With r2SCAN+U, we obtain for 1T-Li2NiO2 a gap slope with pressure of 11.4 meV/GPa, a calculated gap slope with log volume of -1.45 eV, a calculated least direct gap slope with log volume of -1.32 eV, a log moment slope with log volume of 0.01 and a hydrostatic bulk modulus of 127 GPa. With r²SCAN, we obtain for CaPt3O6 [Cmmm] a gap slope with pressure of 13.9 meV/GPa, a calculated gap slope with log volume of -2.87 eV, a calculated least direct gap slope with log volume of -2.87 eV and a hydrostatic bulk modulus of 206 GPa.